r2SCAN + SOC gives KCr(C2O4)2·2H2O [C2/m] an orbital magnetic moment of chromium with spins along [1 0 0.13] of -0.020 μ_B.
r2SCAN + SOC gives tetragonal FeCu₄Se₄ [I4̄2m, No. 121] a Fe orbital moment for magnetization along the c axis of 0.060 μ_B and an orbital moment of Fe for a-axis magnetisation of 0.055 μ_B.
r2SCAN + SOC predicts that tetragonal Pt₂Ni₉Fe [P4/mmm, No. 123] has a Fe orbital moment for magnetization along the c axis of 0.049 μ_B, a Pt orbital moment for magnetization along the c axis of 0.108 μ_B, an orbital moment μ_L of Fe with magnetisation parallel to [110] of 0.050 μ_B and an orbital moment μ_L of Pt with magnetisation parallel to [110] of 0.108 μ_B.
r2SCAN + SOC predicts that rhombohedral AuPtPd₂ [R3̄m, No. 166] has a Pd orbital moment for magnetization along the c axis of 0.032 μ_B, a Pt orbital moment for magnetization along the c axis of 0.077 μ_B, an orbital moment of Pd for a-axis magnetisation of 0.006 μ_B and an orbital moment of Pt for a-axis magnetisation of 0.138 μ_B.